Task: estimate the DFT (r2SCAN) result for Ir$_{2}$Be$_{2}$B (space group No. 129).
Answer: heat of formation -0.41 eV atom⁻¹